Calculations on perovskite SrTiO3:Al,Nb (1 Al_Ti + 1 Nb_Ti per 8 f.u.) (lowest arrangement found, stress-free, space group Pm, pseudocubic axes a ≤ b ≤ c) with r2SCAN+rVV10 (remark: this method missed its lab check; the cell is polar, so this may be a frozen ferroelectric's response; omits the quantum motion that keeps real SrTiO3 non-polar) yield a soft phonon frequency for polarization along a of 106 1/cm, a frequency of the soft mode polarized along b of 105 1/cm, a frequency of the soft mode polarized along c of 79 1/cm, a fraction of the a-axis ionic permittivity due to the soft mode of 0.19, a Δε_soft/ε_ion along b of 0.23 and a soft-mode fraction of the ionic dielectric constant along c of 0.93. With DFT-PBEsol, we obtain for perovskite SrTiO3 with 1 La for Sr and 1 N for O in 4 formula units (lowest arrangement found, stress-free, space group P1, pseudocubic axes a ≤ b ≤ c) (remark: the same calculation in r2SCAN+rVV10 missed its lab check; the cell is polar, so this may be a frozen ferroelectric's response; omits the quantum motion that keeps real SrTiO3 non-polar) a soft phonon frequency for polarization along a of 78 1/cm, a frequency of the soft mode polarized along b of 131 1/cm, a frequency of the soft mode polarized along c of 65 1/cm, a fraction of the a-axis ionic permittivity due to the soft mode of 0.11, a Δε_soft/ε_ion along b of 0.44 and a soft-mode fraction of the ionic dielectric constant along c of 0.14. With DFT (LDA), we obtain for perovskite SrTiO3 with 1 Sc for Ti and 1 interstitial H in 8 formula units (lowest arrangement found, stress-free, space group P1, pseudocubic axes a ≤ b ≤ c) (remark: the same calculation in r2SCAN+rVV10 missed its lab check; the cell is polar, so this may be a frozen ferroelectric's response; omits the quantum motion that keeps real SrTiO3 non-polar) a soft phonon frequency for polarization along a of 119 1/cm, a frequency of the soft mode polarized along b of 76 1/cm, a frequency of the soft mode polarized along c of 119 1/cm, a fraction of the a-axis ionic permittivity due to the soft mode of 0.11, a Δε_soft/ε_ion along b of 0.32 and a soft-mode fraction of the ionic dielectric constant along c of 0.12. Calculations on rutile TiO2 ((001) film clamped to the lattice of MoO2, space group I-4, the ideal rutile cell's axes a ≤ b) with DFT (LDA) (remark: the same calculation in r2SCAN+rVV10 missed its lab check; r2SCAN+rVV10 missed a lab check of how strain shifts anatase's soft mode; undoped rutile TiO2 comes out much too soft) yield a soft phonon frequency for polarization along a of 138 1/cm, a frequency of the soft mode polarized along b of 138 1/cm, a frequency of the soft mode polarized along c of 200 1/cm, a fraction of the a-axis ionic permittivity due to the soft mode of 0.46, a Δε_soft/ε_ion along b of 0.46 and a soft-mode fraction of the ionic dielectric constant along c of 0.64.